Task: estimate the result of a mean-field microkinetic model on r2SCAN+rVV10//rev-vdW-DF2 (worse than guessing on published processes) for thermal ALD of Ni on Ni(111) from Ni(Me-amd)2, then AlH3(N(CH3)3) (doses: 10 Pa for 2 s then 100 Pa for 10 s, with 5 s purges, Me-amd: N,N'-dimethylacetamidinate) (remark: this model missed its lab check; the model has no sink for the precursor's carbon, so any that stays limits growth; the cycles deposit an excess of the co-reactant's metal, with solid AlN favoured; the co-reactant alone keeps depositing its own metal).
Answer: net number of Ni atoms deposited per unit area per cycle at 200 °C 0.00 atoms/nm²